Formula; Space group; Functional; Result
K2TaTcO5F; Cmmm; r²SCAN; "density 5.94 g/cm³; energy above competing phases 49 meV/atom; cohesive energy 5.60 eV/atom"
WCuSi2; P63/mmc; r²SCAN; "density 8.64 g/cm³; energy above competing phases 325 meV/atom; cohesive energy 5.21 eV/atom; states at Fermi level 0.67 per eV per atom"
HgReO3; Pn-3; r2SCAN+rVV10; "density 10.43 g/cm³; energy above competing phases 251 meV/atom; cohesive energy 4.63 eV/atom; states at Fermi level 0.51 per eV per atom"
ZrMo2O6; P-31m; r²SCAN; "density 6.03 g/cm³; energy above competing phases 151 meV/atom; cohesive energy 6.28 eV/atom; states at Fermi level 0.07 per eV per atom"
CaSn8; R-3m; r²SCAN; "density 5.35 g/cm³; energy above competing phases 40 meV/atom; cohesive energy 3.27 eV/atom; states at Fermi level 0.05 per eV per atom"
Bi2VO4; C2/c; r2SCAN+U+rVV10; "density 7.48 g/cm³; energy above competing phases 82 meV/atom; states at Fermi level 0.04 per eV per atom"
GeVO4; Cmmm; r²SCAN; "density 5.44 g/cm³; energy above competing phases 14 meV/atom; cohesive energy 5.53 eV/atom"
Cu2VO3; C2/m; r2SCAN+U; "density 5.61 g/cm³; energy above competing phases 39 meV/atom; states at Fermi level 0.23 per eV per atom"